| crystal | case | theory | result |
|---|---|---|---|
| transition state for the gas-phase protolysis reaction SiF<sub>4</sub> + CH<sub>3</sub>CH<sub>2</sub>OH → SiF<sub>3</sub>OCH<sub>2</sub>CH<sub>3</sub> + HF | singlet-state reaction | ωB97X-D3(BJ) | r_Si–F (breaking bond) 1.93 angstrom; Si-F Mayer bond order (breaking bond) 0.60; r_H–O (breaking bond) 1.18 angstrom; H-O Mayer bond order (breaking bond) 0.47; interatomic distance R(Si-O) of the incipient bond 1.72 angstrom; Mayer bond order of the forming Si-O bond 0.90 |
| the gas-phase protolysis SiF3NH2 + NH3 → SiF2(NH2)2 + HF | - | ωB97X-D3(BJ) | R_Si–F (reacting bond in reactant 1) 1.58 angstrom; Si–F Mayer bond order in the first reactant (reacting bond) 1.16; Hirshfeld charge q_Si in reactant 1 0.61 e; internuclear distance of the reacting H–N bond in the second reactant 1.01 angstrom; Mayer's bond order for the reacting hydrogen-nitrogen bond in the second-listed reactant 1.00 |